Simulation summary

With an optimally tuned hybrid with spin-orbit coupling, we obtain for Mg5TeSe4 (I-4m2) a calculated E_g of 3.70 eV.